DFT (PBEsol) gives Ag3CdMg2 (space group P-3m1) (remark: doubtful: it includes the strain energy of another functional's geometry) an energy of mixing from MgAg and CdAg in the Pm-3m structure of -18.18 meV/atom.